Compound & Symmetry & Case & Functional & Result \\
\hline
ZnNa$_2$Cl$_4$ & I$\bar{4}$2m, tetragonal & - & r2SCAN+rVV10 & net magnetization 0.00 Bohr magnetons per atom \\
Al$_2$Ga & I4/mmm, tetragonal & - & DFT (r2SCAN) & enthalpy of formation 0.07 eV atom⁻¹ \\
CuCaH$_3$ & Pm$\bar{3}$m, cubic & - & DFT (PBEsol) & enthalpy of formation -0.38 eV atom⁻¹ \\
MoAs$_2$Te$_2$ & P3m1, trigonal & - & r2SCAN+rVV10 & mass density 6.44 g/cm3; cohesion energy 3.60 eV atom⁻¹ \\
CsBiPtO3 & C2/m & - & DFT (r2SCAN) & enthalpy of formation -1.03 eV atom⁻¹ \\
Ga$_4$Ba & I4/mmm, tetragonal & - & DFT (PBEsol) & intrinsic (phonon-limited) resistivity along the easy transport direction at room temperature 16.11 μΩ-cm; maximum-to-minimum directional resistivity ratio 1.94; phonon contribution to the electrical resistivity at 77 K (Ziman formula) 3.57 μΩ-cm; temperature coefficient of resistivity (TCR) due to electron-phonon scattering at room temperature 0.35 % per K; Drude relaxation time at room temperature 10.8 fs; ħω_p (PBEsol) 4.85 eV \\
Li$_2$GeSi & P4/mmm, tetragonal & - & DFT (PBEsol) & ω$_{log}$ 21.3 meV; defect-free London length λ$_L$ 27 nm; ξ$_{clean}$ 293 nm; superconducting gap variation over the Fermi surface 54 %; electron–phonon coupling constant times mean square phonon energy 384 meV² \\
MoTaNaO$_6$ & R3, rhombohedral & - & DFT (r2SCAN) & total (electronic + ionic) dielectric constant 40.0 \\
Al$_3$GaNi$_3$Si$_2$ & I$\bar{4}$m2, tetragonal & wavelength: 633, thickness: 10 & DFT (PBE) & smallest principal plasma frequency ħω_p 6.30 eV; photon-energy span of the optically clear window above the lowest-lying plasmon mode 0.00 eV; R(633 nm) 28 %; LSPR quality factor −ε′/ε″ (λ = 633 nm) 0.00; CIELAB L* 66; redness (a*) 3 \\
YSbTe & P4/nmm, tetragonal & - & DFT (r2SCAN) & width of the photon-energy range with indefinite permittivity 0.71 eV; CIE 1976 a,b chroma 10; CIELAB L* 64; redness (a*) 5; b* -9; smallest principal plasma frequency ħω_p 0.84 eV \\
MgPdAl & Pnma & - & DFT (PBE) & net magnetization 0.00 Bohr magnetons per atom \\
Cd$_2$PI & P$\bar{4}$2c, tetragonal & - & DFT (r2SCAN) & mass density 4.96 g/cm3; decomposition energy (negative if stable) 18 meV per atom; cohesion energy 2.08 eV atom⁻¹ \\
LiSb5S8 & P-1 & - & r2SCAN+rVV10 & total (electronic + ionic) dielectric constant 44.4 \\
CdI2-type RhTe$_2$ & - & - & linear response in r2SCAN & electron-phonon mass enhancement parameter λ at the r2SCAN level 0.86 \\
LaPdPb & P-62m & - & DFT (r2SCAN) & r2SCAN plasma frequency 2.16 eV; r2SCAN resistivity of a square wire of width 8 nm at room temperature 50.2 μΩ-cm; electrical resistivity due to phonon scattering at 77 K, calculated with Ziman's formula and the r2SCAN functional 11.51 μΩ-cm; r2SCAN phonon-limited TCR at room temperature 0.34 % per K; Drude relaxation time at room temperature 19.8 fs; r2SCAN electrical resistivity anisotropy ratio (max/min) 1.69 \\
PtRa$_2$ & R$\bar{3}$m, rhombohedral & - & linear response in PBEsol & electron-phonon interaction constant λ 0.13 \\